- Cs$_2$TiBrICl$_4$ (space group I4mm): HSE06+D3(BJ)-ATM (remark: doubtful: it includes the strain energy of another functional's geometry) alloy formation enthalpy from the I4mm parent compounds Cs$_2$TiBrI$_5$ and Cs$_2$TiBrCl$_5$ 6.830 meV atom⁻¹